Relaxed structures from a DFT study of interstitial F at the Σ7 (321)[-111] symmetric tilt grain boundary in CsCl-type NiAl

They can include metastable forms and reference structures, such as a clean host or a free molecule. Learned potentials proposed many of the starting structures, and made any amorphous part.

A slab (102 Al and 102 Ni atoms), relaxed in r2SCAN with the first 30 atoms held:
204
Lattice="8.267 -6.1864 0 6.6136 6.1864 0 0 0 38.38" pbc="T T F"
Al 2.469 1.008 17.353
Al 7.429 1.008 17.353
Al 12.389 1.008 17.353
Ni 3.372 -1.266 17.664
Ni 8.333 -1.266 17.664
Ni 13.293 -1.266 17.664
Al 5.861 -1.213 17.665
Al 10.822 -1.213 17.665
Al 7.515 4.973 17.665
Ni 8.164 -5.253 17.869
Ni 4.858 0.933 17.869
Ni 9.818 0.933 17.869
Al 9.157 -3.253 18.703
Ni 6.627 -3.219 18.742
Al 5.85 2.933 18.703
Al 10.81 2.933 18.703
Ni 3.32 2.967 18.742
Ni 8.281 2.967 18.742
Ni 4.914 -1.077 19.807
Ni 9.875 -1.077 19.807
Al 2.439 -1.022 19.806
Al 7.399 -1.022 19.806
Al 12.36 -1.022 19.806
Ni 6.568 5.109 19.807
Al 7.417 -4.951 20.29
Al 4.11 1.235 20.29
Al 9.071 1.235 20.29
Ni 1.628 1.28 20.394
Ni 6.588 1.28 20.394
Ni 11.548 1.28 20.394
Al 2.545 0.944 6.488
Al 7.505 0.944 6.488
Al 12.466 0.944 6.488
Ni 8.286 -5.302 6.647
Ni 4.979 0.884 6.647
Ni 9.94 0.884 6.646
Al 5.887 -1.256 7.114
Al 10.847 -1.256 7.114
Al 7.54 4.931 7.114
Ni 3.402 -1.178 7.312
Ni 8.362 -1.178 7.312
Ni 13.322 -1.178 7.312
Al 9.188 -3.421 7.82
Al 5.881 2.766 7.82
Al 10.841 2.766 7.82
Ni 6.739 -3.412 7.937
Ni 3.432 2.775 7.937
Ni 8.392 2.775 7.937
Al 4.207 0.542 8.791
Al 9.168 0.542 8.791
Al 14.128 0.542 8.791
Ni 1.719 0.555 8.776
Ni 6.679 0.554 8.776
Ni 11.639 0.554 8.775
Al 2.57 -1.676 9.488
Ni 5.058 -1.707 9.463
Al 7.53 -1.676 9.488
Ni 10.018 -1.707 9.463
Al 12.49 -1.676 9.488
Ni 6.712 4.479 9.463
Al 5.895 -3.879 10.235
Al 2.588 2.308 10.235
Al 7.548 2.308 10.235
Ni 8.389 -3.878 10.258
Ni 5.083 2.309 10.258
Ni 10.043 2.309 10.258
Al 0.906 0.081 11.031
Ni 3.384 0.082 11.031
Al 5.866 0.081 11.031
Ni 8.344 0.082 11.032
Al 10.827 0.081 11.031
Ni 13.304 0.082 11.032
Al 4.227 -2.113 11.799
Ni 6.704 -2.128 11.772
Al 9.188 -2.113 11.799
Ni 11.664 -2.128 11.773
Al 5.881 4.073 11.799
Ni 8.357 4.059 11.772
Ni 9.998 -4.315 12.544
Ni 6.692 1.871 12.544
Ni 11.652 1.871 12.544
Al 7.526 -4.329 12.554
Al 4.219 1.858 12.554
Al 9.18 1.857 12.553
Al 2.591 -0.359 13.29
Al 7.551 -0.359 13.29
Al 12.511 -0.359 13.29
Ni 5.079 -0.336 13.335
Ni 10.039 -0.336 13.335
Ni 6.732 5.851 13.335
Al 5.884 -2.557 14.078
Ni 8.364 -2.601 14.127
Al 10.844 -2.557 14.078
Ni 5.057 3.586 14.127
Al 7.537 3.63 14.078
Ni 10.017 3.586 14.127
Ni 6.634 -4.759 14.834
Ni 3.327 1.427 14.834
Ni 8.287 1.427 14.834
Al 9.156 -4.795 14.897
Al 5.849 1.391 14.896
Al 10.809 1.391 14.896
Ni 1.854 -0.79 15.539
Ni 6.814 -0.79 15.539
Ni 11.774 -0.79 15.54
Al 4.276 -0.729 15.575
Al 9.237 -0.729 15.575
Al 5.93 5.458 15.575
Ni 5.026 -3.038 16.346
Ni 9.986 -3.038 16.346
Ni 6.679 3.149 16.346
Al 7.508 -3.149 16.428
Al 4.201 3.037 16.428
Al 9.161 3.037 16.428
Al 4.008 -2.751 21.327
Ni 6.446 -2.78 21.263
Al 8.967 -2.75 21.33
Ni 11.405 -2.78 21.26
Al 5.66 3.438 21.325
Ni 8.098 3.405 21.257
Al 0.784 -0.5 21.991
Ni 3.281 -0.475 21.964
Al 5.745 -0.503 21.992
Ni 8.239 -0.479 21.971
Al 10.704 -0.503 21.994
Ni 13.2 -0.477 21.965
Ni 8.156 -4.514 22.734
Ni 4.849 1.673 22.721
Ni 9.805 1.669 22.727
Al 2.382 1.671 22.754
Al 7.341 1.671 22.751
Al 12.301 1.668 22.753
Ni 4.886 -2.289 23.544
Al 7.352 -2.288 23.522
Ni 9.848 -2.284 23.549
Al 12.31 -2.288 23.518
Ni 6.534 3.905 23.542
Al 9.002 3.9 23.506
Ni 1.588 -0.081 24.283
Al 4.06 -0.076 24.287
Ni 6.551 -0.081 24.282
Al 9.023 -0.081 24.306
Ni 11.505 -0.088 24.285
Al 13.978 -0.081 24.293
Al 9.002 -4.064 25.05
Al 5.695 2.123 25.032
Ni 8.182 2.124 25.049
Al 10.652 2.112 25.039
Ni 6.523 -4.071 25.052
Ni 3.216 2.124 25.056
Ni 3.219 -1.851 25.79
Al 5.709 -1.851 25.826
Ni 8.188 -1.849 25.831
Al 10.666 -1.847 25.835
Ni 4.882 4.331 25.827
Al 7.36 4.341 25.821
Ni 8.175 -5.829 26.602
Al 2.394 0.371 26.588
Ni 4.874 0.376 26.585
Al 7.358 0.365 26.581
Ni 9.835 0.358 26.645
Al 12.317 0.355 26.587
Al 7.333 -3.629 27.336
Ni 11.458 2.536 27.326
Al 4.032 2.568 27.35
Ni 6.509 2.567 27.326
Al 8.997 2.572 27.341
Ni 9.806 -3.61 27.363
Al 4.04 -1.407 28.055
Ni 6.558 -1.385 28.122
Ni 11.524 -1.392 28.118
Al 5.708 4.777 28.145
Ni 8.191 4.787 28.108
Al 9.02 -1.395 28.173
Al 9 -5.399 28.884
Ni 3.232 0.798 28.914
Al 5.702 0.836 28.883
Ni 8.178 0.816 28.893
Ni 13.128 0.753 28.92
Al 10.643 0.762 28.959
Al 5.698 -3.17 29.554
Ni 8.142 -3.209 29.595
Al 10.633 -3.119 29.613
Ni 4.828 3.04 29.63
Al 7.337 3.032 29.588
Ni 9.837 3.043 29.612
Ni 4.844 -0.983 30.232
Ni 6.536 5.234 30.435
Al 2.372 -0.947 30.504
Al 7.368 -0.942 30.484
Al 12.211 -0.94 30.613
Ni 1.61 1.289 31.044
Ni 6.628 1.277 31.116
Ni 11.552 1.4 31.084
Al 9.09 1.27 31.22
Al 7.384 -4.998 31.255
Al 4.128 1.115 31.311
Ni 6.571 -2.791 31.729
Ni 8.154 3.389 31.735
Ni 11.468 -2.938 31.768
Al 9.025 -2.807 31.9
Al 4.109 -2.642 31.935
Al 5.702 3.403 31.894
Ni 5.686 -0.621 32.361
